Calculated properties

| Crystal | Space group | System | Functional | Electronic density of states near the Fermi level (within about 0.4 eV) [states/eV per atom] |
|---|---|---|---|---|
| IrAu₂Zn₅ | C2/m, #12 | Ir_Zn× (next to 4 Au, 2 Ir and 6 Zn), 32-atom supercell | PBEsol | 0.334 |